DFT results

DFT (PBEsol) predicts that the band of the umbrella of CH3 bonded to Si (3 modes per cell) at the reacting site after the step Si-H* + SiMe3(NMe2) → Si-SiMe3* + HNMe2 on Si(100)-(2×1), with one H on each dimer atom (1.2 nm² cell) (remark: not checked against measurements; the product may have lower forms; rough, from few k-points) has an infrared intensity (per cell, summed over both in-plane directions) of 41 km/mol.